HSE06+D3 predicts that AgNO2 (Imm2) has an E_form of -0.07 eV atom⁻¹. As measured, it has a formation enthalpy of -45 kJ/mol (orthorhombic, 298 K).
r2SCAN+rVV10 gives IrTeI (C2/m) a V/N of 28.4 Å^3/atom.